| Crystal | Symmetry | Method | Average volume per atom [Å³/atom] |
|---|---|---|---|
| ZrIr2Ga | I4/mmm | SevenNet-l3i5 (machine-learned potential) | 16 |
| Li3Te | Pm-3m | hybrid DFT (HSE06) | 18 |